DFT results

the decomposition of surface-bound NH$_{2}$NH to surface-bound NH$_{2}$N and hydrogen adatom on Rh(100) was studied in optB88-vdW//rev-vdW-DF2 (remark: the same calculation in rev-vdW-DF2 missed its lab check), where its reaction barrier measured from the adsorbed reactant equals 1.09 eV.

Within RPBE//rev-vdW-DF2, the reaction N2H4* → NH2NH* + H* on Mo(321) precovered with 1.2 C6H6 per nm² (1.67 nm² cell) is found to have a reaction barrier measured from the adsorbed reactant of 0.60 eV and a reverse barrier referenced to the products adsorbed separately of 1.74 eV.